Computed values

r²SCAN+rVV10 gives monoclinic GaTe (C2/m) a shortest Ga–Ga distance of 2.42 angstrom and a nearest-neighbour bond length d(Ga–Te) of 2.64 angstrom.